compound  space group  system  functional  calculated band gap [eV]
SiH$_2$Br$_2$  No. 15  at 2 gigapascals  HSE06+D3  6.0